amorphous SiO2 with a surface OH density of 4.1 nm⁻², band of the Si-O stretch of OH bonded to Si (mixed with the Si-O stretch of O bonded to Ru and Si; the higher in wavenumber of 2 such; one mode per cell) at the reacting site after the step O-H* + O-Ru(EtCp)* → (O)2Ru* + EtCpH (earlier: Ru(EtCp)(dmpd) binds at O-H and loses dmpd as Hdmpd; dmpd = 2,4-dimethylpentadienyl), in-plane cell area of 1.5 nm² by rev-vdW-DF2 (remark: not checked against measurements; one small patch, and a learned potential made the glass; the product may have lower forms) -> IIR per cell (E ⊥ surface) 1.9 km/mol